tetragonal cadmium indium selenide (CdIn2Se4) [No. 121] / PBEsol (remark: doubtful: it includes the strain energy of another functional's geometry) / ΔHf: -0.52 eV atom⁻¹
monoclinic S4 Sn1 Ti1 [No. 10] / PBE (remark: doubtful: it includes the strain energy of another functional's geometry) / ΔHf: -0.74 eV atom⁻¹